Simulation summary

vacant N site near the interface of Si$_3$N$_4$ on both polar faces of Al$_{0.25}$Ga$_{0.75}$N, 5.0 Å into the amorphous Si3N4 from interface 1, the metal face, (0001), of Al0.25Ga0.75N against Si3N4, at a site bonded to 3 Si by DFT-HSE06 (remark: one site in one model; includes a wider rearrangement of the stack; its rebonding leaves an atom further out short of a bond; this method missed its lab check) => thermodynamic charge transition level ε(+3/+1) referenced to the Al$_{0.25}$Ga$_{0.75}$N valence band maximum 1.08 eV, E$_{CBM}$(Al$_{0.25}$Ga$_{0.75}$N) − ε(+3/+1) 2.64 eV, (+3/+1) charge transition level above the a-Si$_3$N$_4$ VBM 0.54 eV, (+3/+1) charge transition level below the CBM of amorphous Si$_3$N$_4$ 3.90 eV